Crystal & Symmetry & Case & Functional & Remark & Result \\
\hline
filled skutterudite EuRu4P12 & - & - & PBE+U & - & theoretical band gap 0.00 eV \\
cesium lithium chromium oxide (Cs2Li2CrO4) & P-1, no. 2 & - & r2SCAN meta-GGA & - & net moment 0.22 μB/atom \\
HfSiC2 & P3m1 & - & AM05 & - & mean electron mass 0.81 m_e \\
O4 Si1 Ti1 & C2, no. 5 & +2% equibiaxial strain in (010) & WC & doubtful & mean electron mass 1.98 m_e \\